Calculated properties

We ran G0W0@ωB97X-D3(BJ)//ωB97X-D3(BJ) on gaseous SiF3(hfac) (name: trifluoro(hexafluoroacetylacetonato)silane) and found that its BE of occupied level 7 (levels counted from the highest, degeneracies grouped) is 16.0 eV, its BE of occupied level 8 (levels counted from the highest, degeneracies grouped) is 16.7 eV, its BE of occupied level 9 (levels counted from the highest, degeneracies grouped) is 17.1 eV, its BE of occupied level 10 (levels counted from the highest, degeneracies grouped) is 17.6 eV, its BE of occupied level 11 (levels counted from the highest, degeneracies grouped) is 17.6 eV and its BE of occupied level 12 (levels counted from the highest, degeneracies grouped) is 17.8 eV. When an interstitial hydrogen atom (H_i) in tetragonal ordered AlSb0.5As0.5 in P-4m2, no. 115 (alloy with ordered site occupancies) is calculated with r2SCAN+rVV10 with HSE06 band edges (remark: a lower state may be missing; spin-orbit coupling matters here, and is left out), the (1+/1-) charge transition level above the VBM is 0.59 eV and the (1+/1-) charge transition level below the CBM is 0.74 eV. When the germanium-iron pair (GeGa–FeGa) in beta-Ga2O3 (charge 0, spin 2, on the Ga site with 4 O at a mean 1.84 Å and the Ga site with 6 O at a mean 2.00 Å, about C1 symmetry, nucleus: O with 1 Ge at 1.73 Å, 1 Ga at 1.97 Å and 1 Fe at 2.13 Å, 2.13 Å from the atom with the most spin) is calculated with hybrid DFT (HSE06), the isotropic hyperfine parameter a for ¹⁷O is -11.7 MHz, the anisotropic part b of the ¹⁷O hyperfine interaction (A∥ = a_iso + 2b) is -1.57 MHz, the eQV_zz/h at the ¹⁷O nucleus is -6.59 MHz, the η is 0.46, the ∫(ρ↑ − ρ↓) dV over the atom's Voronoi cell is 0.037 electrons and the l = 0 projected spin population in the atom's PAW sphere is 0.005 electrons. We ran DFT (r2SCAN) on Li_i at the Ga core of the Lomer edge dislocation in cubic GaAs in F-43m, no. 216 (Burgers vector 1/2⟨110⟩, line along ⟨110⟩, glide plane (001), core structure: 5/7 ring, one defect per 16.0 Å of line) (remark: this method missed its lab check in Si; includes the potential of a charged line, which depends on the cell; the crystal between the cell's cores is strongly sheared) and found that its binding energy to the dislocation (positive = attractive) at a Fermi level 0.24 eV above the VBM is 0.68 eV and its binding energy to the dislocation (positive = attractive) at a Fermi level 0.37 eV above the VBM is 0.68 eV. We ran RPBE on r2SCAN geometries on Sb migration by the vacancy mechanism in TiSi2 in Fddd (on Si's site, paired with a vacancy of Si, axes a < b < c) (remark: not checked against measurements) and found that its vacancy–solute binding energy, positive for attraction is 0.50 eV. When Ge/Rh(100) (single adatom) is calculated with r2SCAN+rVV10 (remark: the program warned about an electronic state), the energy change on exchange with a top-layer atom is 0.987 eV. We ran r2SCAN+rVV10 on the etch step XeF2(g) → F (on 1 Si) + XeF (on 1 Ge) (XeF2 breaking its Xe-F bond) on clean, dimer-reconstructed Si0.5Ge0.5(100) with buckled dimers in a p(2×2) cell (in-plane cell area of 1.22 nm²) (remark: its k-points omit Γ, so the gap may be too wide; one random arrangement of the alloy) and found that its HOMO level of the slab before the etch step (E_vac = 0) is -5.29 eV and its position of the slab's lowest empty level prior to reaction, with the vacuum level set to zero is -4.72 eV. We ran r2SCAN with HSE06 band edges on an iridium-for-aluminum substitution (IrAl) in monoclinic ordered Sc0.125Al0.875N in Cm, no. 8 (ordered alloy structure, 2a position with 4 bonds to N averaging 1.91 Å in the host, growth conditions minimizing the defect formation energy, μ − μ(element) = 0 eV for Ir and -2.23 eV for Al) (remark: the host itself is unstable; the chemical potentials are unsure; not checked against measurements) and found that its defect formation energy ΔHD,q (q = +2, EF = EV) is 0.73 eV, its defect formation energy ΔHD,q (q = +1, EF = EV) is 2.35 eV, its defect formation energy ΔHD,q (q = 0, EF = EV) is 4.82 eV, its defect formation energy ΔHD,q (q = -1, EF = EV) is 8.11 eV, its defect formation energy ΔHD,q (q = -2, EF = EV) is 12.02 eV and its energy of defect formation with the Fermi level at the gap centre is 4.82 eV. When an F atom (in F4Ta; bonded to Ta; one of 2 alike) of reacted TaF5 (split into F4Ta (on Hf and O) and F (on Hf)) on bare (-111) surface of monoclinic HfO2 (adsorption density 0.76 nm⁻²) is calculated with r2SCAN+rVV10 (remark: other products may be lower), the interatomic distance between bonded F and Ta atoms is 1.89 Å and the z − z(top heavy atom of the adsorbate-free surface) is 1.6 Å. When wurtzite-type Zn0.67Mg0.33O containing In at 8.33% of cation sites and charge-balancing cation vacancies at 4.17% of cation sites (zero external stress, single Zn26Mg16In4O48 SQS cell, concerted ferroelectric switching via layered hexagonal geometry) is calculated with DFT-PBEsol (remark: not checked against measurements), the ferroelectric switching barrier is 11.3 meV per formula unit, the ΔE between final and initial polarization states, E_final − E_initial, with dopants kept on their original sites is 0.9 meV per formula unit and the ½ΔP on switching, c-axis component is 63.1 μC cm⁻². We ran ωB97M-V/SMD//B3LYP-D4 on the fifth transition state in the aqueous cleavage of the Si-O bond of SiF3-OZr(OH)3 (a cluster model of a silicate of Zr) by water (3 further explicit waters, in pure water, associative path; at this point: Si-O breaks) and found that its Wiberg bond order between the central Si and the leaving O is 0.09, its IAO atomic charge at the Si centre is 1.99 e and its leaving O atom charge (IAO) is -0.82 e. We ran RPBE//rev-vdW-DF2 on the reaction CH2C(CH2)NC* → CH2CCH2* + CN* on Ni-terminated δ-Ni2Si(100) (axes b < a < c) precovered with 7.6 Si per nm² (1.05 nm² cell) (remark: the barrier may be too high, as the path starts above the reactants' lowest state) and found that its Ea from the adsorbed reactant is 1.27 eV, its ETS − E(separately adsorbed products) is 1.09 eV and its transition-state destabilisation relative to the clean surface, both energies referenced to the gas (positive = less stable) is 0.25 eV. When interstitial Cl in cubic La2O3 in Ia-3 (in the growth that favours it most, with chemical potentials relative to the elements of -1.88 eV for Cl) is calculated with r2SCAN with HSE06 band edges (remark: a lower state may be missing; not checked against measurements), the defect formation energy ΔHD,q (q = +1, EF = EV) is 1.89 eV and the defect formation energy ΔHD,q (q = 0, EF = EV) is 3.20 eV. We ran DFT (r2SCAN) on a free-standing 0.85 nm thick (110) film of OsAl in Pm-3m (4 atomic layers) (remark: this method missed its lab check on elements' work functions) and found that its work function Φ is 4.88 eV. We ran optB88-vdW//rev-vdW-DF2 on the reaction Ni(acac)2* → Ni(CH3C(O)CHC(CH2)O)(acac)* + H* on Ni/Si-terminated NiSi(111) precovered with 7.8 Ni per nm² (1.54 nm² cell, acac: acetylacetonate) (remark: the same calculation in rev-vdW-DF2 missed its lab check on clean surfaces' barriers) and found that its Ea from the adsorbed reactant is 1.08 eV and its ETS − E(gas-phase reactant) is -1.91 eV. When an unsupported (110) thin film of fluorite-structured CeO2 (Fm-3m) with 8 cation layers (replacement of 3 O by 2 N at an areal density of 1 per 42 Å² on each face) is calculated with r2SCAN+rVV10 (remark: not checked against measurements), the mean metal–ligand bond distance ⟨d⟩ in metal layer 1 numbered from the surface and averaged over the two faces is 2.198 Å, the mean metal–ligand bond distance ⟨d⟩ in metal layer 2 numbered from the surface and averaged over the two faces is 2.348 Å, the mean metal–ligand bond distance ⟨d⟩ in metal layer 3 numbered from the surface and averaged over the two faces is 2.363 Å and the mean metal–ligand bond distance ⟨d⟩ in metal layer 4 numbered from the surface and averaged over the two faces is 2.348 Å. When Sc on B's site in cubic BAs in F-43m (charge 0, atom: B with 4 As at 2.04 to 2.11 Å and 1 Sc at 2.67 Å, 2.7 Å from the defect) is calculated with PBEsol ΔSCF on r2SCAN geometries (remark: such values missed their lab check, which had only other elements; one k-point can split like atoms by about 0.3 eV), the B 1s core-level binding energy shift from the defect-free crystal is 0.21 eV. We ran RPBE on a single Co adatom on Cu(100) with Ta in a quarter of its top layer (remark: not checked against measurements; a lower route may have been missed; a lower site may have been missed; the adatom is metastable, as it's lower once it enters or rearranges the surface; it may sink or react before it hops; the adatom is partly embedded, or the surface buckles under it; the added element's arrangement is assumed) and found that its Ea for hopping along the fast-diffusion direction is 0.525 eV and its adatom–substrate atom exchange barrier is 0.620 eV. We ran DFT (LDA) on lithium and phosphorus co-doped zinc blende AlN, 12.5 at.% Li and 12.5 at.% P on the cation sublattice (σ = 0, single SQS configuration, Al36Li6P6N48) (remark: not checked against measurements) and found that its total energy difference with respect to the wurtzite phase is -88.1 meV per formula unit. When the silicon-gallium pair (SiAl–GaAl) in θ-Al2O3 in C2/m, no. 12 (defect charge +1, C1 point symmetry) is calculated with DFT (r2SCAN), the interatomic distance d_Si–O from the defect Si, averaged over 4 adjacent O atoms is 1.647 Å and the net spin magnetic moment is 0 Bohr magnetons. When monolayer CuScP2Se6 with a CuInP2S6-type structure (whole-cell coherent switching, frozen lattice) is calculated with r2SCAN+rVV10 (remark: not checked against measurements), the energy barrier for polarization switching is 36.65 meV per 10-atom cell. When C on Bi's site in Aurivillius-phase SrBi2Ta2O9 in Cmc21 is calculated with DD-RSH-CAM (remark: a charge may not be stable; this method missed its lab check), the (1+/1-) charge transition level above the VBM is 4.39 eV and the (1+/1-) charge transition level below the CBM is 0.04 eV. When a lone Al adatom on biaxially stretched graphene (3% tensile strain) is calculated with transition-state theory on r2SCAN+rVV10 (remark: this method missed its lab check on barriers), the per-path rate constant for hopping in the lowest-barrier direction at 25 °C is 3.9e+10 s⁻¹ and the per-path rate constant for hopping in the lowest-barrier direction at 100 °C is 8.6e+10 s⁻¹. When an interstitial boron atom (B_i) in tetragonal RuO2 in P4_2/mnm, no. 136 (lowest-energy site, B coordinated by 4 O, relative to α-rhombohedral B) is calculated with r2SCAN+rVV10 on rescaled r2SCAN geometries (remark: not checked against measurements; run without spin, though r2SCAN would give the crystal moments), the dissolution energy neglecting zero-point vibrations is -2.01 eV. We ran HISS on O-vacancy defect in an a-In-Hf-O film composition of In:Hf = 5:1 (atomic) (remark: a learned potential made the glass; leaves out levels buried in the valence band; some of its traps are shallow in r2SCAN, and may ionise in a larger cell) and found that its standard deviation over sites of the occupied Kohn-Sham defect level, charge 0 is 0.56 eV. We ran binary-encounter-Bethe (BEB) theory on G0W0 levels//ωB97X-D3(BJ) on gaseous SiMe(OMe) (name: methoxo(methyl)silicon) (remark: not checked against measurements) and found that its electron energy E_max at peak ionization cross section is 70 eV. We ran r2SCAN+rVV10 on r2SCAN geometries on one impact of a neutral 5 eV F atom on rearranged amorphous SiO2 with F (incidence along the surface normal, lateral distance 0.56 Å to the F atom 1.4 Å below the top and 0.92 Å to the Si atom 2.3 Å below the top, slab temperature 0 K, at peak projectile force) (remark: not checked against measurements; one trajectory, not a mean; a learned potential made the glass) and found that its relative potential energy (reference: substrate at rest, projectile far from the surface) is 2.21 eV. When the sodium-nitrogen pair (NaMg–NO) in rocksalt MgO (charge 0, spin 1, about C2v symmetry, nucleus: Mg with 5 O at 1.99 to 2.09 Å and 1 N at 2.19 Å, 2.19 Å from the atom with the most spin) is calculated with hybrid DFT (HSE06), the CQ(²⁵Mg) is 2.70 MHz, the η is 0.11, the ∫(ρ↑ − ρ↓) dV over the atom's Voronoi cell is 0.026 electrons, the p-orbital spin population in the atom's PAW sphere is 0.004 electrons and the Nd↑ − Nd↓ in the atom's PAW sphere is 0.004 electrons. We ran binary-encounter-Bethe (BEB) theory on G0W0 levels//ωB97X-D3(BJ) on gaseous LaCp2(SH) (name: bis(cyclopentadienyl)(sulfanyl)lanthanum) (remark: not checked against measurements) and found that its Maxwell-averaged electron ionisation rate coefficient ⟨σv⟩ at Te = 2 eV is 1.9e-15 m³/s, its Maxwell-averaged electron ionisation rate coefficient ⟨σv⟩ at Te = 3 eV is 1.2e-14 m³/s, its Maxwell-averaged electron ionisation rate coefficient ⟨σv⟩ at Te = 5 eV is 6.3e-14 m³/s and its Maxwell-averaged electron ionisation rate coefficient ⟨σv⟩ at Te = 10 eV is 2.8e-13 m³/s. We ran r2SCAN+rVV10//rev-vdW-DF2 on SiCl3I on the Mo/Si-terminated (110) surface of tetragonal MoSi2 (remark: the same calculation in rev-vdW-DF2 missed its lab check) and found that its adsorbate binding energy (negative = attractive) is -2.12 eV and its formation energy with HCl(g), SiH4(g), HI(g) and H2(g) as reference species is -5.26 eV. We ran harmonic transition-state theory on RPBE//rev-vdW-DF2 on the reaction (CH3)3CNH2* → CH3C(CH2)(CH3)NH2* + H* on Co(0001) and found that its log10 k_fwd (s⁻¹) at 200 °C is 1.4, its log10 k_fwd (s⁻¹) at 300 °C is 3.3, its log10 k_fwd (s⁻¹) at 400 °C is 4.7, its log10(k_rev/s⁻¹) at 300 °C, per site at unit coverages is 7.7 and its log10 of the probability of reaction per surface impingement from the gas at 300 °C is -13.4. We ran r2SCAN ΔSCF on r2SCAN+rVV10 geometries on an F atom (in F5W; bonded to W; accepting 2 H bonds from N; one of 4 alike) of reacted WF6 (split into F5H2NW (with NH2 from the slab, on N) and F (on Al)) on AlN(10-10) with 1 ML of NH2 on Al and 1 ML of H on N (1 ML = one per top-layer atom of that element) (adsorption density 1.08 nm⁻²) (remark: not checked against measurements; other products may be lower) and found that its EB(F 1s) − EB(F 1s, F bonded to W in WF6 gas) is -4.17 eV, its initial-state term of ΔEB(F 1s) relative to F attached to W in WF6 gas is -2.89 eV and its final-state contribution to the F 1s core-level shift relative to F bonded to W in gas-phase WF6 is -1.28 eV.